First-principles data

formula, symmetry, system, method, frequency ω at which the normalized cumulative κ_L reaches 50% [1/cm], frequency ω at which the normalized cumulative κ_L reaches 90% [1/cm]
Mn2VO5, C2/c, at 600 K, r2SCAN+U, 82, 351
Cs4RuO4, C2/m, at 300 K, r2SCAN+rVV10, 34, 280